Computed values

DFT (PBEsol) run on NiAl (space group Pm-3m), randomly placed Ar atoms on Al sites, 6.1 per 100 lattice sites, or 12% of the Al sites (remark: the lattice partly rebuilt itself on relaxing; a cell changed shape, which a film might not allow) finished: calculated density = 5.58 g cm⁻³, (V − V_perfect)/V_perfect at equal number of lattice sites (uncertainty ≥ 0.5 pp) = 11.4 %
r²SCAN+rVV10 run on polar orthorhombic (Pca21) HfO2 with Sc on 6.25% of the cation sites and V on 6.25% of the cation sites, fully relaxed, single Hf28Sc2V2O64 SQS finished: theoretical density = 9.761 g cm⁻³, effective polar-mode frequency = 259 cm-1
r²SCAN+rVV10 run on polar orthorhombic (Pca21) HfO2 with Ca on 6.25% of the cation sites and W on 6.25% of the cation sites, fully relaxed, single Hf28Ca2W2O64 SQS finished: theoretical density = 10.093 g cm⁻³, effective polar-mode frequency = 301 cm-1
r²SCAN+rVV10 run on monoclinic Hf0.5Zr0.5O2 (P21/c) alloyed with Sr and Ta at 3.12% and 6.25% of the metal sites, respectively, fully relaxed, single Zr15Hf14Ta2SrO64 SQS finished: theoretical density = 7.981 g cm⁻³, effective polar-mode frequency = 340 cm-1
r²SCAN+rVV10 run on monoclinic (P21/c) ZrO2 with Mg on 6.25% of the cation sites and Mo on 6.25% of the cation sites, stress-free, one quasi-random Zr28Mg2Mo2O64 cell finished: theoretical density = 5.727 g cm⁻³, effective polar-mode frequency = 336 cm-1
rev-vdW-DF2 run on solid Gd(C13H32N3Si2)(hmds)2 (C13H32N3Si2 has SMILES CC(C)N=C([N-]C(C)C)N([Si](C)(C)C)[Si](C)(C)C), molecular solid, P21/c, 4 f.u. per primitive cell, assumed isostructural with the cerium analogue finished: density ρ = 1.285 g cm⁻³, unique-axis lattice constant = 17.610 Å
DFT (PBEsol) run on cubic AlIr (space group Pm-3m, cubic), random distribution of Ti on the Al sublattice, 2.8 defects per 100 lattice sites, i.e. 6% of the Al sublattice finished: calculated density = 13.6 g cm⁻³, (V − V_perfect)/V_perfect at equal number of lattice sites (uncertainty ≥ 0.5 pp) = 0.7 %
rev-vdW-DF2 run on solid Pt(C11H21N2)(allyl) (C11H21N2 has SMILES CC(=CC(C)=NC(C)C)[N-]C(C)C), molecular crystal, space group P21/c, 4 formula units per primitive cell, hypothetical packing copied from the Pd analogue finished: density ρ = 1.915 g cm⁻³, unique-axis lattice constant = 17.087 Å
r²SCAN+rVV10 run on tetragonal (P42/nmc) ZrO2 doped with 6.25 at.% Sn (cation basis), Zr30Sn2O64 SQS supercell, one configuration, matched to the polar phase's (001) plane at -2% biaxial strain, own lowest-energy orientation finished: theoretical density = 6.181 g cm⁻³, effective polar-mode frequency = 201 cm-1
r²SCAN+rVV10 run on t-Hf0.25Zr0.75O2:Al (P42/nmc) with 6.25% Al on the cation sublattice and 1.56% charge-compensating V_O on the O sublattice, fully relaxed, single Zr23Hf7Al2O63 SQS finished: theoretical density = 6.897 g cm⁻³
rev-vdW-DF2 run on solid In(C13H25N2)(C4H9)2 (C13H25N2 has SMILES CC(=CC(C)=NC(C)(C)C)[N-]C(C)(C)C, C4H9 has SMILES [CH2-]C(C)C), molecular solid, P21/c, 4 f.u. per primitive cell, assumed isostructural with the aluminum analogue finished: density ρ = 1.309 g cm⁻³, unique-axis lattice constant = 25.104 Å
DFT (PBEsol) run on cubic aluminum (space group Fm-3m, cubic), random distribution of Hf on the Al sublattice, N_defects/N_sites = 12.0/100 finished: calculated density = 4.46 g cm⁻³, (V − V_perfect)/V_perfect at equal number of lattice sites (uncertainty ≥ 0.5 pp) = 3.8 %
r²SCAN+rVV10 run on monoclinic HfO2:Se (P21/c, Se on 3.12% of anion sites), Hf32O62Se2 supercell, zero stress finished: theoretical density = 10.254 g cm⁻³, effective polar-mode frequency = 326 cm-1
r²SCAN+rVV10 run on monoclinic Hf0.5Zr0.5O2 (P21/c) alloyed with Sc and P at 9.38% and 9.38% of the metal sites, respectively, fully relaxed, single Hf13Zr13Sc3P3O64 SQS finished: theoretical density = 7.056 g cm⁻³, effective polar-mode frequency = 346 cm-1
r²SCAN+rVV10 run on monoclinic HfO2 (P21/c) alloyed with Al and P at 3.12% and 3.12% of the metal sites, respectively, fully relaxed, single Hf30AlPO64 SQS finished: theoretical density = 9.758 g cm⁻³, effective polar-mode frequency = 341 cm-1
r²SCAN+rVV10 run on polar orthorhombic (Pca21) HfO2 with Ho on 6.25% of the cation sites and compensating vacancies on 1.56% of the O sites, fully relaxed, single Hf30Ho2O63 SQS finished: theoretical density = 10.374 g cm⁻³, effective polar-mode frequency = 305 cm-1
DFT (PBEsol) run on cubic ruthenium aluminide (space group Pm-3m, cubic), random distribution of Ga on the Al sublattice, 25.0 defects per 100 lattice sites, i.e. 50% of the Al sublattice finished: calculated density = 9.36 g cm⁻³, (V − V_perfect)/V_perfect at equal number of lattice sites (uncertainty ≥ 0.5 pp) = 0.4 %
r²SCAN+rVV10 run on monoclinic ZrO2 (P21/c) alloyed with Ba and W at 3.12% and 3.12% of the metal sites, respectively, fully relaxed, single Zr30BaWO64 SQS finished: theoretical density = 6.012 g cm⁻³, effective polar-mode frequency = 333 cm-1
DFT (PBEsol) run on cubic metallic rhodium (space group Fm-3m, cubic), random distribution of Ru on the Rh sublattice, N_defects/N_sites = 5.8/100 finished: calculated density = 12.7 g cm⁻³, (V − V_perfect)/V_perfect at equal number of lattice sites (uncertainty ≥ 0.5 pp) = -0.1 %
r²SCAN+rVV10 run on Al,Gd-codoped m-Hf0.5Zr0.5O2 (P21/c), 3.12% Al and 3.12% Gd per cation site, compensating V_O on 1.56% of O sites, fully relaxed, single Hf15Zr15AlGdO63 SQS finished: theoretical density = 7.851 g cm⁻³, effective polar-mode frequency = 343 cm-1